{"compound": "Cs2 S3 Ti1", "space_group": "Cmcm", "method": "r²SCAN", "r2SCAN gap without the coupling [eV]": 1.55}
{"compound": "Ge5 Ru3 Tm2", "space_group": "Ibam", "method": "r²SCAN", "electrons per atom (filled shells, Tm 5d)": 2.1, "band centre from the Fermi level (filled shells, Tm 5d) [eV]": -3.08, "electrons per atom (filled shells, Ru 4d)": 7.5, "band centre from the Fermi level (filled shells, Ru 4d) [eV]": -2.70, "electrons per atom (filled shells, Ge 4s)": 1.3, "band centre from the Fermi level (filled shells, Ge 4s) [eV]": -9.34}
{"compound": "Cd1 O6 Pu1 Sc1", "space_group": "P-31c", "method": "r²SCAN+U", "net magnetic moment [μB/atom]": 0.11}
{"compound": "Rb2Ba2UO6", "space_group": "C2/m", "method": "r²SCAN", "r2SCAN gap without the coupling [eV]": 2.52}